BaSrCaLaTe4 (P2/m)
functional: PET-OMAD-S (machine-learned potential)
volume: 35.0 Å³ per atom

TiMoNi2Al4 (Pmm2), neutral missing molybdenum atom, 32-atom cell
functional: PBEsol+DMFT
largest lasting moment of a d shell in the paramagnet: 0.275 μB
largest instantaneous moment of a d shell: 1.762 μB

WMo2C3 (P-62m), neutral molybdenum antisite on the tungsten site, 36-atom cell, from the pure elements
functional: r2SCAN+SOC
formation energy: -0.01 eV

TaNiSi (P-62m)
functional: r2SCAN
lattice constant a: 6.147 Å
lattice constant c: 3.667 Å

RuIr3(11-20) (R-3m), 8.1 Å film
functional: TM
work function: 4.74 eV

Sr3InO (Pm-3m)
functional: AM05
density of states within about 0.4 eV of the Fermi level: 0.671 states/eV per atom

B19 TiAu (Pmma)
functional: PBEsol+DMFT
largest lasting moment of a d shell in the paramagnet: 0.578 μB
largest instantaneous moment of a d shell: 1.742 μB
mass enhancement of the quasiparticles: 1.616

LaPtAlSi2 (I4mm), (100) surface, 8.7 Å film
functional: r2SCAN+SOC
work function: 4.04 eV